Simulation summary

[HSE06 (relaxed in HSE06)] self-trapped holes (a peroxide at charge +2) in amorphous Ga-Zn oxide (Ga:Zn = 1:2) (remark: a learned potential made the glass; not checked against measurements, and a related check on crystals missed): standard deviation over sites at the top of the valence band of the transition level (+2/0) = 0.27 eV, standard deviation over sites at the top of the valence band of the transition level (+2/+1) = 0.49 eV, standard deviation over sites at the top of the valence band of the transition level (+1/0) = 0.14 eV, standard deviation over sites at the top of the valence band of the transition level above valence band (+2/0) = 0.29 eV, standard deviation over sites at the top of the valence band of the transition level above valence band (+2/+1) = 0.57 eV, standard deviation over sites at the top of the valence band of the transition level above valence band (+1/0) = 0.13 eV